DFT results

With HSE06 hybrid DFT, we obtain for the V_O defect in monoclinic hafnium oxide (P21/c) (O site type: 3 × Hf at mean 2.08 Å, spin polarization 1 μB at q = +1 and 0 μB at q = 0, metastable minimum used for q = 0) a generalized coordinate change ΔQ, charge states +1/0 of 3.44 amu^½ Å and a maximum ionic displacement between the +1 and 0 charge states of 0.18 Å.
With DD-RSH-CAM, we obtain for the Co_Al defect in YAl3N4 (Cm) (ordered-alloy cell, site 2a, N coordination number 4, mean interatomic distance to these N atoms 1.96 Å) (remark: a further charge may be stable; this method missed its lab check) a highest stable charge state of 2 e and a lowest stable defect charge state of -1 e.
With DFT-LDA, we obtain for a stack of two antiparallel PtSe2 monolayers slipping from the AbC AcB to the AbC BaC stacking sequence (+2% equibiaxial strain, bottom-up stacking notation, uppercase anions) (remark: not checked against measurements; the LDA lacks long-range dispersion) an interlayer E_bind of 18.44 meV/Å^2.
With r²SCAN molecular dynamics, we obtain for the recoil ejection of O from the surface of fluorinated monoclinic ZrO2(001), with 7.5 bridging F per nm² (10.43 eV O recoil perpendicular to and away from the surface, site 0.22 Å below the outermost atom, 2 O–Zr surface bonds, cell area 1.07 nm², 0 K, one run) a potential energy change at 4.94 fs of 1.84 eV, a potential energy change at 10.75 fs of 5.02 eV, a potential energy change at 16.94 fs of 6.76 eV, a potential energy change at 25.94 fs of 7.86 eV, a potential energy change at 36.87 fs of 8.62 eV and a potential energy change at 49.99 fs of 9.06 eV.